Simulation summary

Q: What does r2SCAN+rVV10 on rescaled rev-vdW-DF2 geometries give for substitutional Nb on one Si site 4.2 Å below the Si-terminated TaSi2(10-12) surface (remark: the same calculation in rev-vdW-DF2 missed its lab check on pure metals)?
A: The formation energy of substitutional Nb on the Si site (referenced to the elemental solids) is 1.90 eV.

Task: estimate the RPBE on rescaled rev-vdW-DF2 geometries result for H in place of one Zr atom 4.3 Å below the Si-terminated ZrSi2(021) surface (axes c < a < b, H sits at the side of the vacancy, whose formation is included) (remark: the same calculation in rev-vdW-DF2 missed its lab check on pure metals).
Answer: ΔE_sub for H replacing Zr, gas-phase ½ H2 and solid Zr references 4.56 eV and segregation energy relative to the equivalent site 4.6 Å below the surface (negative if this site is favored) 0.12 eV

Q: What does RPBE on r2SCAN geometries give for substitutional Zn on the Ta site in amorphous Ni50Ta50 (averaged over sites) (remark: not checked against measurements; a learned potential made the glass; only 2 sites gave a value)?
A: The ΔE_sub, reference: bulk Zn, bulk Ta is -0.04 eV.

Q: What does RPBE on r2SCAN geometries give for Zr on Pd's site in amorphous Pd80Si20 (mean over sites) (remark: not checked against measurements; a learned potential made the glass)?
A: The ΔE_sub, reference: bulk Zr, bulk Pd is -1.35 eV.

Q: What does r2SCAN+rVV10 on rescaled rev-vdW-DF2 geometries give for a substitutional palladium impurity on a host site 2.3 Å below the stepped (10-15) face of ruthenium (remark: the same calculation in rev-vdW-DF2 missed its lab check on pure metals)?
A: The formation energy of substitutional Pd on the Ru site (referenced to the elemental solids) is 0.74 eV and the segregation energy relative to the equivalent site 3.9 Å below the surface (negative if this site is favored) is 0.22 eV.

Q: What does RPBE on rescaled rev-vdW-DF2 geometries give for substitutional Pd on one Si site 6.1 Å below the Si-terminated CoSi2(111) surface (remark: the same calculation in rev-vdW-DF2 missed its lab check on pure metals; the thin clean slab is slightly more stable with its upper planes slid)?
A: The formation energy of substitutional Pd on the Si site (referenced to the elemental solids) is 0.77 eV.

Q: What does RPBE on rescaled rev-vdW-DF2 geometries give for Pt in place of one Si atom 4.5 Å below the Mo/Si-terminated tetragonal MoSi2(110) surface (remark: the same calculation in rev-vdW-DF2 missed its lab check on pure metals)?
A: The formation energy of substitutional Pt on the Si site (referenced to the elemental solids) is 2.19 eV.

Q: What does RPBE on rescaled rev-vdW-DF2 geometries give for one As atom filling a single Ti vacancy 0.8 Å beneath the Si/Ti-terminated (210) facet of TiSi (axis convention b < c < a, As does not stay on the substitutional site) (remark: the same calculation in rev-vdW-DF2 missed its lab check on pure metals)?
A: The ΔE_sub (As from AsH3(g) − 3/2 H2(g), Ti to Ti(s)) is 1.94 eV and the segregation energy relative to the equivalent site 5.1 Å below the surface (negative if this site is favored) is -1.51 eV.

Q: What does PBEsol on r2SCAN geometries give for substitutional Ga on the Ta site in amorphous Ta4N (averaged over sites) (remark: not checked against measurements; a learned potential made the glass)?
A: The ΔE_sub, reference: bulk Ga, bulk Ta is 0.53 eV.

Q: What does r2SCAN+rVV10 on rescaled rev-vdW-DF2 geometries give for one palladium atom incorporated on the nickel sublattice of NiSi at 3.3 Å below the Ni/Si-terminated (010) face (unit cell with b < a < c) (remark: the same calculation in rev-vdW-DF2 missed its lab check on pure metals)?
A: The substitution energy of Pd for Ni relative to solid Pd and ferromagnetic bulk Ni is 0.24 eV and the segregation energy relative to the equivalent site 5.0 Å below the surface (negative if this site is favored) is -0.01 eV.

Q: What does rev-vdW-DF2 give for a single Mg-for-Ti substitution 1.3 Å deep in the Si-terminated C49-TiSi2(021) slab (a < c < b, off-site Mg after relaxation) (remark: this method missed its lab check on pure metals; the real surface would probably be partly covered by its own adatoms)?
A: The formation energy of substitutional Mg on the Ti site (referenced to the elemental solids) is 1.75 eV and the segregation energy relative to the equivalent site 4.5 Å below the surface (negative if this site is favored) is -1.09 eV.

Task: estimate the DFT (r2SCAN) result for substitutional Sb on the Ta site in amorphous Ir45Ta55 (averaged over sites) (remark: not checked against measurements; a learned potential made the glass; only 2 sites gave a value).
Answer: ΔE_sub, reference: bulk Sb, bulk Ta 1.07 eV

Task: estimate the r2SCAN+rVV10 on rescaled rev-vdW-DF2 geometries result for Nb_Si in Mo3Si(110) (Si-terminated, top-plane site) (remark: the same calculation in rev-vdW-DF2 missed its lab check on pure metals).
Answer: formation energy of substitutional Nb on the Si site (referenced to the elemental solids) 2.34 eV and segregation energy relative to the equivalent site 3.2 Å below the surface (negative if this site is favored) 0.25 eV

Q: What does r2SCAN+rVV10 on rescaled rev-vdW-DF2 geometries give for Nb filling a single Ni vacancy 0.7 Å beneath the δ-Ni2Si(100) surface with Ni termination (unit cell with b < a < c) (remark: the same calculation in rev-vdW-DF2 missed its lab check on pure metals; the clean slab may be magnetic; a host atom moved far off its site)?
A: The substitution energy of Nb for Ni relative to solid Nb and ferromagnetic bulk Ni is 1.34 eV.

Q: What does RPBE on r2SCAN geometries give for substitutional K on the Ta site in amorphous Ru37Ta37N26 (averaged over sites) (remark: not checked against measurements; a learned potential made the glass; only 2 sites gave a value)?
A: The ΔE_sub, reference: bulk K, bulk Ta is 3.47 eV.

Task: estimate the BEEF-vdW on rescaled rev-vdW-DF2 geometries result for Nb in place of one Mo atom 2.3 Å below the stepped Mo(321) surface (remark: the same calculation in rev-vdW-DF2 missed its lab check on pure metals).
Answer: formation energy of substitutional Nb on the Mo site (referenced to the elemental solids) -0.38 eV and segregation energy relative to the equivalent site 4.0 Å below the surface (negative if this site is favored) -0.01 eV

Task: estimate the r2SCAN+rVV10 on rescaled rev-vdW-DF2 geometries result for substitutional Pd at the Ni site 4.3 Å below the Al-terminated NiAl(100) surface (remark: the same calculation in rev-vdW-DF2 missed its lab check on pure metals; the clean slab may be magnetic).
Answer: substitution energy of Pd for Ni relative to solid Pd and ferromagnetic bulk Ni -0.18 eV

Q: What does RPBE on rescaled rev-vdW-DF2 geometries give for Zn in place of one Sc atom 2.6 Å below the Sc-terminated ScSi(010) surface (axes c < a < b) (remark: the same calculation in rev-vdW-DF2 missed its lab check on pure metals)?
A: The formation energy of substitutional Zn on the Sc site (referenced to the elemental solids) is 2.53 eV and the segregation energy relative to the equivalent site 4.8 Å below the surface (negative if this site is favored) is 0.00 eV.

Q: What does DFT (r2SCAN) give for Si on Ru's site in amorphous Ru50Ti50 (mean over sites) (remark: not checked against measurements; a learned potential made the glass)?
A: The ΔE_sub, reference: bulk Si, bulk Ru is -0.97 eV.

Task: estimate the RPBE on rescaled rev-vdW-DF2 geometries result for one Ir atom filling a single Ti vacancy 3.8 Å beneath the Si/Ti-terminated (0001) facet of Ti5Si3 (remark: the same calculation in rev-vdW-DF2 missed its lab check on pure metals).
Answer: formation energy of substitutional Ir on the Ti site (referenced to the elemental solids) -0.25 eV

Q: What does rev-vdW-DF2 give for Nb in place of one Rh atom 0.8 Å below the Si-terminated MnP-type RhSi(011) surface (axes b < a < c) (remark: this method missed its lab check on pure metals)?
A: The formation energy of substitutional Nb on the Rh site (referenced to the elemental solids) is 1.98 eV and the segregation energy relative to the equivalent site 3.3 Å below the surface (negative if this site is favored) is 0.32 eV.

Task: estimate the RPBE on rescaled rev-vdW-DF2 geometries result for one zirconium atom incorporated on the aluminum sublattice of RuAl at 4.2 Å below the Al/Ru-terminated (110) face (remark: the same calculation in rev-vdW-DF2 missed its lab check on pure metals).
Answer: formation energy of substitutional Zr on the Al site (referenced to the elemental solids) -0.03 eV

Task: estimate the RPBE on rescaled rev-vdW-DF2 geometries result for H in place of one Cu atom in the top plane of the Cu(110) surface (H sits at the side of the vacancy, whose formation is included) (remark: the same calculation in rev-vdW-DF2 missed its lab check on pure metals; metastable, as the impurity lies lower away from the site).
Answer: ΔE_sub for H replacing Cu, gas-phase ½ H2 and solid Cu references 0.28 eV and segregation energy relative to the equivalent site 3.7 Å below the surface (negative if this site is favored) -1.03 eV

Task: estimate the PBEsol on r2SCAN geometries result for substitutional Sn on the Ru site in amorphous Ru70Ta30 (averaged over sites) (remark: not checked against measurements; a learned potential made the glass).
Answer: ΔE_sub, reference: bulk Sn, bulk Ru 0.48 eV

Q: What does DFT (r2SCAN) give for substitutional B on the Ta site in amorphous Ta75Si25 (averaged over sites) (remark: not checked against measurements; a learned potential made the glass)?
A: The ΔE_sub, reference: bulk B, bulk Ta is 1.02 eV.

Q: What does RPBE on rescaled rev-vdW-DF2 geometries give for substitutional Rh on one Si site 4.1 Å below the Si-terminated NbSi2(10-12) surface (remark: the same calculation in rev-vdW-DF2 missed its lab check on pure metals)?
A: The formation energy of substitutional Rh on the Si site (referenced to the elemental solids) is 1.31 eV.

Q: What does DFT (r2SCAN) give for substitutional Pt on the Ta site in amorphous TaC (averaged over sites) (remark: not checked against measurements; a learned potential made the glass)?
A: The ΔE_sub, reference: bulk Pt, bulk Ta is 2.07 eV.

Q: What does RPBE on rescaled rev-vdW-DF2 geometries give for Pt substituted for a single top-layer N atom at the (100) face of TiN (optimized geometry has Pt off its nominal site) (remark: the same calculation in rev-vdW-DF2 missed its lab check on pure metals)?
A: The E_sub(Pt_N), references solid Pt and gaseous NH3 − 3/2 H2 is 0.68 eV and the segregation energy relative to the equivalent site 4.3 Å below the surface (negative if this site is favored) is -4.86 eV.

Task: estimate the RPBE on r2SCAN geometries result for substitutional Zr on the Ni site in amorphous Ni50Zr50 (averaged over sites) (remark: not checked against measurements; a learned potential made the glass; only 2 sites gave a value).
Answer: ΔE_sub, reference: bulk Zr, bulk Ni 1.80 eV

Q: What does DFT (r2SCAN) give for substitutional Ta on the Cu site in amorphous Cu50Zr50 (averaged over sites) (remark: not checked against measurements; a learned potential made the glass)?
A: The ΔE_sub, reference: bulk Ta, bulk Cu is 1.28 eV.